Computed values

the gas-phase reaction Cr(mmp)3 → Cr(mmp)2 + mmp, mmp: 1-methoxy-2-methyl-2-propoxo | PBE0-D3(BJ) | min. d(Cr-O) to the dissociating ligand, reactant structure: 1.921 Å | largest Cr-O separation between the centre and the leaving ligand in the reactant: 2.176 Å | total Wiberg-Mayer bond index to the leaving ligand: 0.72 | atoms-in-molecules (AIM) charge on the leaving ligand in the reactant: -0.67 e | electronic bond dissociation energy without fragment relaxation: 467 kJ/mol